Computed values

Formula  Space group  System  experimental value  Functional  Remark  Result
ordered K0.5Na0.5AlSb4  Pmn21  temperature: 600, bands: hse06, carriers: electrons, doping: 19  -  phonons at Γ and the response to a field (r2SCAN+rVV10)  -  static permittivity entered in the AMSET transport calculation 15.7; effective PO phonon energy ħω_PO 13 meV
TiVO3  Pna21  -  -  r2SCAN+U  -  net magnetic moment μ 0.00 μ_B/atom
SrLaBi3Nb2O11Te  P21  (001) face  -  r²SCAN  -  valence band maximum below the vacuum level 6.06 eV
Sc3HfTe4  P-3m1  (10-13) face  -  r²SCAN  -  surface energy 0.60 J/m2
lithium aluminate  R-3m  -  -  HSE06  -  theoretical minimum direct band gap 5.65 eV
AgNiCoO4  Pmn21  -  -  HSEsol  -  net magnetic moment μ 0.00 μ_B/atom
NaAgSb2  P212121  -  -  r²SCAN  -  BTE-calculated LTC along the a axis at room temperature using r2SCAN 0.70 W/(m·K); κ_L along b at room temperature (r2SCAN, phonon BTE) 0.55 W/(m·K); r2SCAN BTE lattice thermal conductivity along c at room temperature 0.70 W/(m·K); Λ_50 at room temperature (phonon BTE, r2SCAN) 19.4 nm; κ_L (avg., isotopically pure, 300 K, r2SCAN-BTE) 0.65 W/(m·K); four-phonon scattering rate of heat-carrying phonons normalized to their total rate at room temperature (Boltzmann equation, r2SCAN functional) 16.3 %
Re2BeB2  P4/mbm  -  -  r²SCAN  with spin-orbit coupling  energy relative to the most stable decomposition products 55 meV per atom
Rb5Li8Mg6H8F17  Amm2  -  -  r2SCAN+rVV10  -  crystal density 3.24 g/cm³; energy relative to the most stable decomposition products 15 meV per atom; atomisation energy per atom 3.88 eV per atom
TiC  P63/mmc  (10-10) surface  TiC (Fm-3m): work function 3.35 eV (thermionic emission)  r²SCAN  -  electron work function 4.51 eV
MgBe3Se4  P-43m  -  -  r2SCAN+rVV10  -  bulk elastic modulus 72 GPa
LuCo2Si2  P4/nmm  -  -  r²SCAN  -  formation energy per atom -0.67 eV per atom
Y2ZrBeB5  P-6m2  -  -  r²SCAN  -  formation energy per atom -0.58 eV per atom
Hg9Sc2Ge4F24  P-1  (001) face  -  r2SCAN+D4  -  surface energy 0.26 J/m2
NdAg2Ge2  I4/mmm  (001) face  -  r²SCAN  -  surface energy 1.00 J/m2
La17Sc15O48  P-1  -  -  r²SCAN  -  crystal density 5.82 g/cm³; energy relative to the most stable decomposition products 21 meV per atom; atomisation energy per atom 7.10 eV per atom
Pd5Zn5Sb  P3m1  spin-orbit: if heavy  -  the Boltzmann equation for a metal (r2SCAN, scaled by Ziman's formula, with PBEsol's spin-orbit correction)  -  phonon contribution to the resistivity at 77 K from Ziman's formula with the r2SCAN functional and any spin-orbit coupling (SOC) correction 3.10 μΩ·cm
OsSi7  R-3  -  -  r²SCAN  -  theoretical bandgap 0.05 eV
Ga3OCl5  P-1  -  -  r2SCAN+rVV10  -  bulk elastic modulus 11 GPa
La2FeRhO6  P21/c  (112) face  -  r²SCAN  -  surface energy 1.32 J/m2
MgAl3  P4/mmm  spin-orbit: if heavy  -  linear response in r2SCAN  -  λ_ep 0.42
KAuGe  P213  -  -  HSE06, intrinsic part, bands filled at 300 K  -  σ_SH (HSE06) 174 ħ/e S/cm; HSE06 spin Hall conductivity with spin polarization parallel to the spin current 18 ħ/e S/cm
NaLi11Ag6BiSb5  P-4m2  -  -  r2SCAN with the gap of HSE06, with independent particles  -  extinction coefficient k of the film at 365 nm 2.38; thin-film refractive index (n) at λ = 365 nm 4.09
CaC6  P6/mmm  -  -  r²SCAN  -  net magnetic moment μ 0.00 μ_B/atom